Simulation summary

DFT (r2SCAN) predicts that GaOZr3 (Cmcm, orthorhombic) has a highest vibration at Γ, without the longitudinal shift of 439 cm⁻¹.
r2SCAN+U gives Fe5O16P4 (P-1, triclinic) a net moment of 0.00 μB per atom.
anisotropic Eliashberg theory in r2SCAN predicts that orthorhombic RhSi has a superconducting temperature by anisotropic Eliashberg theory in r2SCAN, with any correction for spin-orbit coupling of 0.1 K.
time-dependent r2SCAN gives LaNi4Cu (P-6m2) a main peak of electron energy loss by TDDFT of 29.0 eV.
r2SCAN, with independent particles gives pilsenite (Bi4Te3) (gap: HSE06, wavelength: 248, period: 100, width: 30, height: 150) a film's refractive index n at 248 nm of 0.64 and a film's extinction coefficient k at 248 nm of 1.84.
r2SCAN+rVV10 predicts that AgLa5Se8 (I-4, tetragonal) has a density of 6.48 g/cm³, an energy above competing phases of 16 meV/atom and a cohesive energy of 5.39 eV/atom.
r2SCAN+U gives Mn3Ni2O8 (C2/m, monoclinic) a bulk modulus of 157 GPa.
DFT (r2SCAN) predicts that C4Zr5 (P-1, triclinic) has a ratio of the second-greatest to the greatest of the three principal plasma energies of 0.88, a share of sunlight that a flat surface absorbs of 53 %, a transmittance of daylight through a film 10 nm thick of 30 %, a plasmonic quality −ε1/ε2 at 633 nm of 0.00, a reflectance at 633 nm of 43 % and a contrast of the reflectance between polarisations at 633 nm of 3 points.
optB86b-vdW gives TiBi2H (R3m) a calculated band gap of 0.00 eV.
rev-vdW-DF2 gives AsSe2Te (P1, triclinic) an energy of formation of 0.01 eV per atom.
DFT (r2SCAN) gives GePrSi (I41md, tetragonal) a shear modulus of 17 GPa and a Young's modulus of 48 GPa.
DFT (r2SCAN) predicts that elpasolite AlF6K2Li has a net moment of 0.00 μB per atom.
r2SCAN0 gives Al2Ge2O7 (C2/c, monoclinic) an electronic permittivity of 2.77, a lowest optical vibration at Γ of 107 cm⁻¹ and a highest vibration at Γ, with the longitudinal shift of 1075 cm⁻¹.
DFT (r2SCAN) predicts that CuTiVS4 (Pmma) has a shear modulus of 40 GPa and a Young's modulus of 107 GPa.
hybrid DFT (HSE06) gives Na4O4Si (P-1, triclinic) a calculated least direct gap of 5.07 eV, a density of 2.66 g/cm³ and an energy above competing phases of -69 meV/atom. Experimentally, it has a density of 2.65 g/cm³.
hybrid DFT (HSE06) predicts that O3Sn2 (P21/c, monoclinic) has a volume of 15.3 Å³ per atom.
DFT (r2SCAN) gives the (101) surface of Sc2GeP (Cmcm) a surface energy of 0.92 J/m².
DFT (r2SCAN) gives TiP-type HfP an energy of formation of -1.44 eV per atom.
DFT (r2SCAN) predicts that Ge2Pd2Sr (I4/mmm, tetragonal) has an energy of formation of -0.73 eV per atom.
r2SCANh predicts that zinc-blende MgSe (F-43m) has a calculated least direct gap of 3.86 eV, a calculated band gap with spin-orbit coupling of 3.74 eV, a density of 3.26 g/cm³ and an energy above competing phases of 5 meV/atom. Measurements on MgSe (F-43m) find a band gap of 4.0 eV (zincblende) and a band gap of 4.05 eV (zinc blende, 300 K). Measurements on MgSe (rock salt, Fm-3m) find a density of 4.2 g/cm³.
hybrid DFT (HSE06) gives NaO3RbTi (C2/c, monoclinic) an electronic permittivity of 3.03, a lowest optical vibration at Γ of 40 cm⁻¹ and a highest vibration at Γ, with the longitudinal shift of 879 cm⁻¹.
r2SCAN's bands fitted to HSE06's (with spin-orbit coupling) predicts that chalcopyrite GeMgP2 (temperature: 600, bands: hse06, doping: 19) has a band gap of the bands used, in HSE06 with spin-orbit coupling, negative for an overlap of 2.10 eV.
r2SCAN, for the best-conducting or the mean polarisation gives B2GeTa5 (I4/mcm, tetragonal) (remark: above a zero of ε1 at 0.64 eV that is too damped to count) an energy of the lowest plasmon for the best-conducting or the mean polarisation of 22.44 eV.
r2SCAN+rVV10 predicts that AlLu3O6 (Cmc21, orthorhombic) has a net moment of 0.00 μB per atom.
DFT (r2SCAN) gives the (116) surface of Pt2In (I41/amd) a surface energy of 1.22 J/m².
DFT (r2SCAN) predicts that Na4S5Zn3 (Pnma, orthorhombic) has a shear modulus of 26 GPa and a Young's modulus of 67 GPa.
DFT (r2SCAN) gives huntite-type Al3B4O12Y a shear modulus of 92 GPa and a Young's modulus of 239 GPa.
r2SCAN+rVV10 predicts that GeHfS3 (Pnma, orthorhombic) has a static permittivity of 15.7.
DFT (r2SCAN) gives B4GdTa (P6/mmm, hexagonal) a volume of 10.5 Å³ per atom.
r2SCAN+rVV10 predicts that the (20-1) facet of Ca3NiSn3 (C2/m, monoclinic) (treated as non-magnetic) has a work function of 2.76 eV.
r2SCAN+U gives HfO4V (C2/m, monoclinic) a density of 6.25 g/cm³ and an energy above competing phases of 48 meV/atom.
r2SCAN+rVV10 gives In2RbSn2 (I4/mmm, tetragonal) a calculated band gap of 0.00 eV.